Crystal; Symmetry; Functional; Result
Hf2CrZn; P4/mmm; r2SCAN; "main component V_zz of the EFG tensor at Hf 0.80 ×10²¹ V/m²; η of the EFG at Hf 0.00; absolute value of the nuclear quadrupole coupling constant of hafnium 65.3 MHz; highest ν_NQR(Hf) 14.0 MHz; main component V_zz of the EFG tensor at Cr 1.29 ×10²¹ V/m²; η of the EFG at Cr 0.00"
rhombohedral TlBiPo₂; R-3m, #166; r2SCAN+rVV10; "main component V_zz of the EFG tensor at Tl -3.22 ×10²¹ V/m²; η of the EFG at Tl 0.00; main component V_zz of the EFG tensor at Bi -2.83 ×10²¹ V/m²; η of the EFG at Bi 0.00; absolute value of the nuclear quadrupole coupling constant of bismuth 28.9 MHz; highest ν_NQR(Bi) 4.82 MHz"
monoclinic SnHPO₄; P2₁/c, #14; r2SCAN+rVV10; "main component V_zz of the EFG tensor at P -1.90 ×10²¹ V/m²; η of the EFG at P 0.79"
trigonal BaCaAl₄O₈; P-31m, #162; r2SCAN; "main component V_zz of the EFG tensor at Ba -0.102 ×10²¹ V/m²; η of the EFG at Ba 0.00; absolute value of the nuclear quadrupole coupling constant of barium 0.582 MHz; highest ν_NQR(Ba) 0.291 MHz; main component V_zz of the EFG tensor at Ca -1.58 ×10²¹ V/m²; η of the EFG at Ca 0.00"